DFT results

| compound | symmetry | theory | surface energy σ [J/m^2] |
|---|---|---|---|
| orthorhombic Zr2TiN(001) surface | Immm, No. 71 | r2SCAN meta-GGA | 1.87 |